Simulation summary

r²SCAN+rVV10//rev-vdW-DF2 gives the CH2CH2CH2CH2CH ring adsorbed on Rh(111) (remark: the same calculation in rev-vdW-DF2 missed its lab check; some starts fell apart, so it may be short-lived; the slab's lower magnetic state isn't used) a formation energy relative to CH4(g) and H2(g) of 3.61 eV.